With DFT (PBEsol), we obtain for tetragonal LiFeP in P4/nmm an average surface energy γ$_{avg}$ of the Wulff particle of 0.99 J/m2, a Wulff area fraction of the main facet family of 61 %, a flatness of the Wulff construction of 3.54, an elongation of the Wulff polyhedron of 1, a Wadell sphericity of the Wulff polyhedron of 0.72 and a formation energy E$_f$ of 5 nm NPs of -0.575 eV atom⁻¹.
With r2SCAN meta-GGA, we obtain for the (110) surface plane of orthorhombic TaW in Cmmm an electron work function of 4.44 eV.
With r2SCAN meta-GGA, we obtain for hexagonal Lu$_5$Si$_3$N in P6$_3$/mcm a formation energy from the elements of -1.06 eV atom⁻¹.
With r2SCAN+rVV10, we obtain for tetragonal AgCuZnSnS$_4$ in I$\bar{4}$ a formation energy from the elements of -0.52 eV atom⁻¹.